Simulation summary

According to WC, the (100) CuSeS surface (Pca2$_{1}$) (9.0 Å thick layer) has an E$_{vac}$ − E$_{F}$ of 5.25 eV.
According to vdW-DF2, the (11-20) surface of HgCd2ZnO4 (P3m1) (6.9 Å film) has a computed direct band gap of 0.845 eV.
According to DFT-PBEsol, In$_{3}$ScO$_{6}$ (R3) has a volume of 12.5 Å^3/atom.
According to DFT-r2SCAN, the (11-20) MgAu$_{2}$PbSn$_{2}$ surface (R3m) (6.9 Å thick layer) has an E$_{vac}$ − E$_{F}$ of 4.14 eV.
At the optB88-vdW level, the (010) h-TiAl$_{2}$ surface (12.0 Å thick layer) shows an E$_{vac}$ − E$_{F}$ of 4.52 eV.
According to DFT-PBE, the (10-11) Li$_{2}$ZrN$_{2}$ surface (P-3m1) (5.0 Å thick layer) has a computed direct band gap of 1.858 eV.
According to DFT (LDA), the (010) RuIr$_{5}$ surface (C2/m) (16.2 Å thick layer) has an E$_{vac}$ − E$_{F}$ of 5.23 eV.
According to DFT-PBEsol, the (100) Ni$_{2}$InSb surface (Pmn2$_{1}$) (5.8 Å thick layer) has a surface energy of 1.29 J m⁻².